formula, case, theory, remark, stable charge state q at EF = EV (4H-SiC) [e], equilibrium charge state at EF = EC in 4H-SiC [e]
C dangling bond (backed by three Si) near the interface of nitrided SiO2 on 4H-SiC(11-20), "depth 0.8 Å in 4H-SiC, interface 1", HSE06, one site in one model; shallow levels aren't counted, 0.00, -1